First-principles data

DFT-PBEsol gives a (21-30)-oriented CaNi3B2 surface (No. 191) (spin polarisation off) a surface energy per unit area of 1.89 J/m2. DFT-r2SCAN predicts that a (110)-oriented Cu2Nb8O21 surface (No. 12) has a surface energy per unit area of 0.91 J/m2. DFT-r2SCAN predicts that a (1-11)-oriented Ni13Pd2 surface (No. 2) has a surface energy per unit area of 1.98 J/m2. DFT-r2SCAN gives a (011)-oriented TaNb2O6 surface (No. 14) a surface energy per unit area of 1.17 J/m2. DFT-PBEsol gives a (001)-oriented Ti5Ga2 surface (No. 11) a surface energy per unit area of 2.06 J/m2. r2SCAN+rVV10 gives the (100) surface of UO2(SO4) (P-1) a surface energy per unit area of 0.11 J/m2. r2SCAN+rVV10 gives a (001)-oriented RbYTe4 surface (No. 125) a surface energy per unit area of 0.37 J/m2. r2SCAN+rVV10 predicts that a (110)-oriented CsRbC2O4 surface (No. 26) has a surface energy per unit area of 0.30 J/m2. DFT-r2SCAN predicts that a (110)-oriented RuIr2Ge7 surface (No. 139) has a surface energy per unit area of 1.24 J/m2. DFT-r2SCAN predicts that the (211) facet of KBiO(SO4) (No. 82) has a surface energy per unit area of 0.15 J/m2. r2SCAN+U predicts that a (111)-oriented Ca2VWO6 surface (No. 14) has a surface energy per unit area of 1.38 J/m2. r2SCAN+rVV10 predicts that the (102) surface of Cd2Be3Se4S (P21) has a surface energy per unit area of 0.54 J/m2. r2SCAN+U+rVV10 predicts that the (103) surface of Gd2CuO4 (I4/mmm) has a surface energy per unit area of 1.34 J/m2. r2SCAN+U predicts that a (110)-oriented barium chromate surface (No. 62) (spin polarisation off) has a surface energy per unit area of 0.45 J/m2. DFT-r2SCAN predicts that the (100) surface of Zr2N (Fd-3m) has a surface energy per unit area of 1.52 J/m2. DFT-r2SCAN predicts that a (01-12)-oriented NaTi2N3 surface (No. 164) has a surface energy per unit area of 1.11 J/m2. r2SCAN+rVV10 gives a (11-22)-oriented RaNbO3 surface (No. 194) (remark: may be polar) a surface energy per unit area of 1.39 J/m2. r2SCAN+rVV10 gives the (10-14) surface of Ba2SrAgAsTe2 (P63/mmc) a surface energy per unit area of 0.72 J/m2. r2SCAN+rVV10 predicts that a (2-1-11)-oriented Tl4Cu5Sc9S18 surface (No. 157) has a surface energy per unit area of 0.71 J/m2. DFT-r2SCAN predicts that a (001)-oriented Tb2Ni2Zn surface (No. 71) (spin polarisation off) has a surface energy per unit area of 1.26 J/m2. DFT-r2SCAN predicts that a (110)-oriented Zn4PSeSCl surface (No. 82) has a surface energy per unit area of 0.67 J/m2. DFT-r2SCAN gives a (111)-oriented FeNiP surface (No. 62) a surface energy per unit area of 1.66 J/m2. DFT-r2SCAN predicts that a (11-26)-oriented KIn3Ta3WO12 surface (No. 166) has a surface energy per unit area of 0.93 J/m2. r2SCAN+rVV10 predicts that a (010)-oriented RaPb2TeSe2 surface (No. 63) has a surface energy per unit area of 0.17 J/m2. DFT-r2SCAN predicts that a (010)-oriented Hf2TaC3 surface (No. 71) has a surface energy per unit area of 1.74 J/m2. DFT-r2SCAN predicts that a (110)-oriented ZnAl7As8 surface (No. 216) has a surface energy per unit area of 0.83 J/m2. DFT-r2SCAN predicts that a (11-1)-oriented arsenopyrite-type RuSbS surface has a surface energy per unit area of 1.27 J/m2. DFT-r2SCAN predicts that a (01-18)-oriented Sc3Hf2B4N3 surface (No. 166) has a surface energy per unit area of 2.31 J/m2. DFT-r2SCAN predicts that a (001)-oriented BaYScTe4 surface (No. 62) has a surface energy per unit area of 0.51 J/m2. DFT-r2SCAN predicts that a (101)-oriented Fe3Co2B2 surface (No. 65) has a surface energy per unit area of 2.43 J/m2. DFT-r2SCAN gives a (001)-oriented Sc2MgHfAs4 surface (No. 139) a surface energy per unit area of 0.69 J/m2. r2SCAN+rVV10 gives the (310) surface of Ta3Co3Sb4 (I-43d) (no spin) (remark: may be polar) a surface energy per unit area of 1.59 J/m2.